Calculated properties

Within PBE+D3, AgI [Fm-3m] (+0.8% (001) biaxial strain) is found to have a strain energy of 0.861 meV per atom and a half-trace of the in-plane stress tensor (compression negative) of 0.573 GPa.

Ga4TeSe2S [P3m1] (ordered P3m1 structure with 12% unlike-atom pairs) was studied in PBE+D3(BJ), where its ΔE relative to the P3m1 ordered structure (0% unlike pairs) equals 0.439 meV per atom.

MgCdZn2Se4 [Pm] was studied in PBE (remark: doubtful), where its mh* (harmonic average over directions) equals 0.275 m_0.

wurtzite ZnTe was studied in CHGNet 0.3.0 (machine-learned potential), where its incompressibility equals 57 GPa. In experiments on ZnTe (cubic ZnS type, F-43m), the bulk modulus is 51 GPa (mean cation polyhedral modulus, equals crystal's by symmetry).